Calculated properties

| crystal | space group | theory | remark | result |
|---|---|---|---|---|
| Y<sub>5</sub>Ga<sub>3</sub>N<sub>8</sub> | C222 | PET-OMat-S (machine-learned potential) | without LO-TO splitting | highest zone-center phonon frequency 659 cm⁻¹ |
| TaRh | P2<sub>1</sub>/m | LDA (VWN) | - | density of states within about 0.2 eV of the Fermi level 0.664 states/eV per atom; mean Fermi velocity 4.696 10⁵ m/s |
| CdHgSeTe | Pmm2 | WC | without LO-TO splitting | highest zone-center phonon frequency 180 cm⁻¹ |
| BaLaN | P4/nmm | r2SCAN meta-GGA | - | volume 32.2 Å³ per atom |